First-principles data

compound; case; functional; remark; transition-state destabilisation relative to the clean surface, both energies referenced to the gas (positive = less stable) [eV]
reaction Cu(Me-amd)* → Cu* + Me-amd* on Al-terminated θ-CuAl2(001) precovered with 2.2 Me-amd per nm²; 1.83 nm² cell, Me-amd: N,N'-dimethylacetamidinate; optB88-vdW//rev-vdW-DF2; "the same calculation in rev-vdW-DF2 missed its lab check on clean surfaces' barriers; the layer has a lower arrangement that the search missed; the saddle has no imaginary mode on a rigid slab; the surface itself rearranges; the clean surface was searched harder than the layer; the clean surface's cell may differ in width"; -0.12
reaction Ir(C2H4)2(acac)* → Ir(C2H4)(acac)* + C2H4* on Ir(111) precovered with 7.4 Si per nm²; 1.61 nm² cell, acac: acetylacetonate; rev-vdW-DF2; "this method missed its lab check on clean surfaces' barriers; the surface itself rearranges; the clean surface's value is doubtful; it binds differently on the clean surface"; -0.01
the reaction CH3OH* → CH3O* + H* on Ru(10-15) precovered with 2.4 Me-amd per nm²; 1.69 nm² cell, Me-amd: N,N'-dimethylacetamidinate; RPBE//rev-vdW-DF2; the clean surface's cell may differ in width; 0.81
the reaction MoO2Cl2* + Si* → MoO2Cl* + SiCl* on Si-terminated Mo3Si(110) precovered with 11.8 O per nm²; 1.35 nm² cell; r²SCAN+rVV10//rev-vdW-DF2; "the same calculation in rev-vdW-DF2 missed its lab check on clean surfaces' barriers; the layer has a lower arrangement that the search missed; the barrier may be too high, as the path starts above the reactants' lowest state; the surface itself rearranges; the layer rearranges into a higher form than its reference, and a lower one may exist"; 5.18
reaction Al(CH3)2Cl* → Al(CH3)Cl* + CH3* on Al-terminated RuAl(100) precovered with 1.9 chd per nm²; 1.61 nm² cell, chd: 1,3-cyclohexadiene; optB88-vdW//rev-vdW-DF2; "the same calculation in rev-vdW-DF2 missed its lab check on clean surfaces' barriers; the clean surface's cell may differ in width"; 0.03
decomposition of surface-bound Rh(CH2CHCH2)(CO)2 to surface-bound Rh(CH2CHCH)(CO)2 and H on Rh(211) with 7.5 coadsorbed NH per nm²; surface cell area 1.07 nm²; optB88-vdW//rev-vdW-DF2; "the same calculation in rev-vdW-DF2 missed its lab check on clean surfaces' barriers; the layer rearranges into a higher form than its reference, and a lower one may exist; it binds differently on the clean surface"; 2.79
reaction MoH2Cp2* → MoH2(cyclo[CCHCHCHCH])(Cp)* + H* on Si-terminated tetragonal MoSi2(112) precovered with 3.6 N(CH3)2 per nm²; surface cell area 1.65 nm²; r²SCAN+rVV10//rev-vdW-DF2; "the same calculation in rev-vdW-DF2 missed its lab check on clean surfaces' barriers; it binds differently on the clean surface"; 0.81
reaction Mo(acac)3* → Mo(CH3C(O)CC(CH3)O)(acac)2* + H* on Mo(110) precovered with 11.4 Si per nm²; 1.75 nm² cell, acac: acetylacetonate; r²SCAN+rVV10//rev-vdW-DF2; "the same calculation in rev-vdW-DF2 missed its lab check on clean surfaces' barriers; the clean surface was searched harder than the layer; it binds differently on the clean surface"; 5.22